{"formula": "tetragonal ordered Hf0.25Zr0.75O2", "sg": "I-42m", "xc": "HSE06@PBE", "calculated minimum vertical band gap [eV]": 6.177}
{"formula": "trigonal ordered WS0.5SeTe0.5", "sg": "P3m1", "case": "P3m1 order with 17% unlike pairs", "xc": "rev-vdW-DF2", "remark": "doubtful: a label or description may not fit the structure that was computed", "energy difference ΔE with respect to the P3m1 arrangement having 22% dissimilar-atom pairs [meV per atom]": -1.869}
{"formula": "WC-type CrC", "sg": "P-6m2", "case": "-1% biaxial strain in the (0001) plane", "xc": "MACE-MPA-0 (machine-learned potential)", "strain energy [meV per atom]": 3.319, "mean in-plane stress (negative in compression) [GPa]": -6.866}
{"formula": "monoclinic Pt3TiSi3Ge", "sg": "Pm", "case": "+2% uniaxial strain along [010], other dimensions held", "xc": "PBEsol", "D(E) averaged from about 0.2 eV below to about 0.2 eV above EF [states/eV per atom]": 0.543}
{"formula": "trigonal NbTaCN", "sg": "P3m1", "xc": "optB86b-vdW", "D(E) averaged from about 0.2 eV below to about 0.2 eV above EF [states/eV per atom]": 0.615, "average electron speed at the Fermi level [10⁵ m/s]": 3.672}
{"formula": "trigonal Ga2CO", "sg": "P3m1", "xc": "SevenNet-0 (machine-learned potential)", "remark": "without LO-TO splitting", "highest-frequency Γ mode without LO–TO splitting [cm-1]": 718}
{"formula": "FeNbSe4", "sg": "P2/m", "case": "at 1 GPa", "xc": "rev-vdW-DF2", "maximum first-shell bond length around iron [Å]": 2.460, "ΔV/V0 [%]": -2.539}
{"formula": "tetragonal ordered In0.5Al0.5Sb", "sg": "P-4m2", "case": "-1% uniaxial strain along [100]", "xc": "PBE", "mh* (harmonic average over directions) [m_e]": 0.060, "strain energy [meV per atom]": 0.817, "axial stress under uniaxial loading (tensile positive) [GPa]": -0.660}
{"formula": "monoclinic Mo3W4", "sg": "C2/m", "xc": "PBEsol", "average volume per atom [Å^3/atom]": 15.6}
{"formula": "trigonal ordered W0.25Mo0.75Se0.25Te1.75", "sg": "P3m1", "case": "-1.5% uniaxial strain along [11-20]", "xc": "rev-vdW-DF2", "strain energy [meV per atom]": 2.332, "axial stress under uniaxial loading (tensile positive) [GPa]": -2.003}
{"formula": "monoclinic ordered Ge0.5Si0.5O2", "sg": "C2", "xc": "PBEsol+U", "remark": "doubtful", "mh* (harmonic average over directions) [m_e]": 3.323}
{"formula": "tetragonal RuZrSr2O6", "sg": "I4/m", "xc": "PBEsol", "average volume per atom [Å^3/atom]": 12.8}
{"formula": "B2 ZrCu", "xc": "EAM (force field)", "remark": "doubtful", "relative total energy (Cm phase taken as zero) [meV per atom]": -90.05}
{"formula": "tetragonal Ti7C3N4", "sg": "I4mm", "case": "+2% biaxial strain in the (001) plane", "xc": "PBEsol", "lattice strain perpendicular to the (001) planes [%]": -0.847}
{"formula": "orthorhombic PtCo3Fe2", "sg": "Cmmm", "xc": "PBEsol", "average volume per atom [Å^3/atom]": 11.7}
{"formula": "inverse perovskite lithium barium fluoride", "case": "+4.5% shear strain between [110] and [001]", "xc": "MACE-MPA-0+D3(BJ) (machine-learned potential)", "strain energy [meV per atom]": 4.061, "τ [GPa]": 2.248}
{"formula": "orthorhombic Pd2CuMn", "sg": "Pmmm", "xc": "PET-OMat-S (machine-learned potential)", "remark": "not the ground state", "bulk modulus B0 [GPa]": 139}
{"formula": "2H delafossite cuprous aluminate", "case": "-4.5% uniaxial strain along [0001], other dimensions held", "xc": "GW (G0W0 from PBE)", "calculated minimum vertical band gap [eV]": 3.540}
{"formula": "Sr2NbTiO6", "sg": "P4/mmm", "xc": "revTPSS", "D(E) averaged from about 0.2 eV below to about 0.2 eV above EF [states/eV per atom]": 0.201}
{"formula": "hexagonal titanium aluminide", "sg": "P-6m2", "case": "at 12 GPa", "xc": "AM05", "minimum optical phonon frequency ω_min at the Γ point (imaginary modes negative) [cm-1]": 198.0}
{"formula": "ordered TiSe0.25S1.75", "case": "two-dimensional structure, +0.75% uniaxial strain along a shortest lattice vector", "xc": "PBEsol", "remark": "doubtful: the cells may differ in a second way, such as a distortion that only some of them made, so their differences needn't come from the stated change", "⟨dNN⟩ [Å]": 2.382, "minimum first-shell coordination distance d_min of Se [Å]": 2.481, "maximum first-shell bond length around selenium [Å]": 2.587, "lateral strain ε_lat (in-plane) [%]": -0.241}
{"formula": "trigonal PbSi7C4Ge4", "sg": "P3m1", "xc": "PET-OMAD-S (machine-learned potential)", "minimum optical phonon frequency ω_min at the Γ point (imaginary modes negative) [cm-1]": 14.33}
{"formula": "monoclinic Al10Co3PtRh", "sg": "Pm", "xc": "r2SCAN", "average volume per atom [Å^3/atom]": 15.6}
{"formula": "rhombohedral ordered GaAs0.75Sb0.25", "sg": "R3m", "case": "-0.8% biaxial strain in the (0001) plane", "xc": "GFN1-xTB (tight binding)", "average volume per atom [Å^3/atom]": 25.0}
{"formula": "cubic tungsten trisulphide", "sg": "Pm-3m", "case": "at 4 GPa", "xc": "GFN1-xTB (tight binding)", "average volume per atom [Å^3/atom]": 24.6}
{"formula": "Heusler SnNi2Mn", "case": "+1% uniaxial strain along [110]", "xc": "PBEsol", "D(E) averaged from about 0.2 eV below to about 0.2 eV above EF [states/eV per atom]": 0.656, "average electron speed at the Fermi level [10⁵ m/s]": 4.354, "spin polarisation near the Fermi level [%]": -27.82, "maximum local spin moment [μB]": 3.468, "strain energy [meV per atom]": 0.230, "axial stress under uniaxial loading (tensile positive) [GPa]": 0.837}
{"formula": "tetragonal ordered Al0.5In0.5BSb2", "sg": "P-4m2", "case": "+2% biaxial strain in the (110) plane", "xc": "PET-OMat-S (machine-learned potential)", "strain energy [meV per atom]": 5.048, "mean in-plane stress (negative in compression) [GPa]": 1.620}
{"formula": "monoclinic ordered Hf0.25Zr0.75Se2", "sg": "C2/m", "xc": "PBE", "average volume per atom [Å^3/atom]": 22.4}
{"formula": "tetragonal CuO4I", "sg": "I-42m", "case": "on the lattice of AgO4I", "xc": "PBEsol+D3(BJ)", "remark": "doubtful", "D(E) averaged from about 0.2 eV below to about 0.2 eV above EF [states/eV per atom]": 0.217}
{"formula": "trigonal ordered MoS0.5Te1.5", "sg": "P3m1", "case": "-1% biaxial strain in the (0001) plane", "xc": "rev-vdW-DF2", "lattice parameter a [Å]": 3.404, "unit cell dimension c [Å]": 13.68, "ρ_calc [g/cm3]": 7.342, "⟨dNN⟩ [Å]": 2.626, "minimum first-shell coordination distance d_min of Mo [Å]": 2.448, "maximum first-shell bond length around molybdenum [Å]": 2.729}
{"formula": "PbMn5SeTe5", "sg": "P3m1", "case": "on the lattice of PbMg5SeTe5", "xc": "PBE", "magnetic moment [Bohr magnetons per atom]": 2.07}
{"formula": "BiP3Se2Te4", "sg": "Imm2", "xc": "PW91", "D(E) averaged from about 0.2 eV below to about 0.2 eV above EF [states/eV per atom]": 0.491}